α-Ga2O3 (R-3c), +3% biaxial strain in the (10-10) plane; WC; computed band-gap energy: 2.20 eV [experiment: unstrained Ga2O3 (α, corundum, R-3c): band gap 5.1 eV]
MgZn4S5 (I-4m2); HSE06; computed band-gap energy: 3.53 eV